CaHfTiPt2 (I-4m2) | DFT-HSE06 | calculated band-gap energy 0.00 eV
KNbO3 (Amm2) | DFT-HSE06 | calculated band-gap energy 3.43 eV
YIn6GaN8 (P3m1) | HISS | calculated band-gap energy 1.74 eV
Al2GeS (I-42d), -1.5% biaxial strain in the (110) plane | DFT-PBEsol | calculated band-gap energy 0.99 eV
In2S3 (Imm2), +1% uniaxial strain along [100] | GLLB-SC | calculated band-gap energy 2.24 eV [observed: unstrained In2S3 (β, I41/amd): band gap 2.0 eV]
Cs2PbCl2At2 (I4/mmm), +2% uniaxial strain along [110] | B3LYP | calculated band-gap energy 3.43 eV
Cs2AuInH6 (Cm) | DFT-HSE06 | calculated band-gap energy 4.75 eV
InGa3As2Sb2 (Amm2) | MS0 | calculated band-gap energy 0.00 eV
NaBiF6 (P312) | HISS | calculated band-gap energy 6.85 eV
Ge2Si (P-62m) | DFT-r2SCAN | calculated band-gap energy 0.00 eV
InGaSe2 (P3m1) | DD-PBE0 | calculated band-gap energy 1.36 eV
Sc2ZrPdPt2 (C2/c), +2% biaxial strain in the (001) plane | AM05 | calculated band-gap energy 0.00 eV